Calculated properties

Ba2ZrTiO6 (Fm-3m), vanadium substituting for titanium, 1 out of 4 by BEEF-vdW → net magnetic moment of the simulation cell (spin only) 0.998 μ_B, maximum atom-resolved spin moment 0.885 μ_B
SbTe (P-3m1), palladium substituting for antimony (site 2 of 3), 1 out of 24 by vdW-DF-cx (remark: doubtful: the moment doesn't fit the electron count, so bands are partly filled on this k-mesh) → net magnetic moment of the simulation cell (spin only) 0.799 μ_B, maximum atom-resolved spin moment 0.220 μ_B
wurtzite-stannite MgCu2SiSe4, antimony substituting for selenium (site 1 of 3), 1 out of 16 by r2SCAN → net magnetic moment of the simulation cell (spin only) 0.941 μ_B, maximum atom-resolved spin moment 0.159 μ_B
Mg2CdZnO4 (P-4m2), silver substituting for zinc, 1 out of 8 by mBEEF → net magnetic moment of the simulation cell (spin only) 1 μ_B, maximum atom-resolved spin moment 0.373 μ_B
CaZnAsH (R-3m), neutral As-on-Zn antisite, 56-atom cell by r²SCAN+D3(BJ) → net magnetic moment of the simulation cell (spin only) 1 μ_B, maximum atom-resolved spin moment 0.141 μ_B
nickel diphosphate (C2/m), neutral oxygen vacancy (site 2 of 3), 33-atom supercell by r²SCAN+rVV10 (remark: not the ground state) → net magnetic moment of the simulation cell (spin only) 12 μ_B, maximum atom-resolved spin moment 1.737 μ_B
ilmenite-type LN, iron substituting for lithium, 1 out of 8 by HSE06 → net magnetic moment of the simulation cell (spin only) 3 μ_B, maximum atom-resolved spin moment 3.578 μ_B
Rb2LiGaF6 (R-3m), Cd substituting for Ga (site 2 of 2), 1 in 4 by r²SCAN+D4 → net magnetic moment of the simulation cell (spin only) 1 μ_B, maximum atom-resolved spin moment 0.193 μ_B
Mg3HgZn2Te6 (P3m1), neutral zinc vacancy (site 2 of 2), 36-atom supercell by N12 (remark: doubtful: the moment doesn't fit the electron count, so bands are partly filled on this k-mesh) → net magnetic moment of the simulation cell (spin only) 1.276 μ_B, maximum atom-resolved spin moment 0.146 μ_B
Ba2Ga4PSe7 (C222), near configuration by r²SCAN+D3(BJ)-ATM → net magnetic moment of the simulation cell (spin only) 2 μ_B, maximum atom-resolved spin moment 0.450 μ_B
Mg4SSe3 (Pmn21), arsenic substituting for sulfur, 1 out of 8 by LDA → net magnetic moment of the simulation cell (spin only) 1 μ_B, maximum atom-resolved spin moment 0.286 μ_B
V4Co5Sb5 (I-4), neutral Co vacancy (7-fold site), 28-atom cell by r2SCAN → net magnetic moment of the simulation cell (spin only) 1 μ_B, maximum atom-resolved spin moment 1.071 μ_B